First-principles data

## intermetallic BaHg (space group No. 221)
r2SCAN + Boltzmann transport with electron-phonon scattering results
remark: this method missed its lab check on Hall coefficients for a constant mean free path
low-field Hall coefficient R0 at T = 295 K: 0.235 ×10⁻¹⁰ m³/C
phonon-limited Hall mobility μH at 295 K: 1.0 cm²/Vs

## ThCr2Si2-type Pd2LaAs2, r2SCAN lattice parameters and atomic positions
PBEsol + Boltzmann transport with a constant relaxation time results
remark: the same calculation in r2SCAN missed its lab check on Hall coefficients for a constant mean free path
normal Hall coefficient at 295 K (low field along a, negative for n-type conduction): 2.17 ×10⁻¹⁰ m³/C
ordinary weak-field Hall coefficient at 295 K with the field along the c axis (negative for electron-like carriers): 0.827 ×10⁻¹⁰ m³/C
ordinary ⟨RH⟩ (295 K, B → 0, orientation average): 1.72 ×10⁻¹⁰ m³/C